Simulation summary

PBEsol gives Na4OBrI [I4mm] a mean electron mass of 0.29 m_e.
PBEsol gives PbTaNbO6 [Cm] a mean electron mass of 1.07 m_e.
r²SCAN predicts that InAl4P2Sb3 [Cm] (remark: doubtful) has a mean electron mass of 0.35 m_e.
r²SCAN predicts that Ge5HfN8 [R-3m] has a mean electron mass of 0.18 m_e.